Computed values

Q: What does r²SCAN give for Gd3NOSe2(20-1) surface in C2/m (outermost layer O, subsurface Gd)?
A: The offset of occupied surface levels above the VB edge is 0.16 eV and the mean of the two principal surface stresses (tension positive) is 1.6 N/m.

Task: estimate the r²SCAN result for NZP-type O24P6SrZr4(0001) surface (outermost layer Zr, subsurface 3 O).
Answer: offset of occupied surface levels above the VB edge 0.36 eV and mean of the two principal surface stresses (tension positive) -1.5 N/m